Q: What does PBEsol on HSE06 geometries give for B on Ga's site next to Mn on Ga's site in wurtzite GaN (space group P63mc) (charge -1, spin 5/2, about C1 symmetry, nucleus: Ga with 4 N at 1.91 to 1.96 Å, 3.17 Å from the atom with the most spin, mean of 2 alike)?
A: The ⁶⁹Ga quadrupolar coupling constant CQ is -10.2 MHz and the ∫(ρ↑ − ρ↓) dV over the atom's Voronoi cell is 0.011 electrons.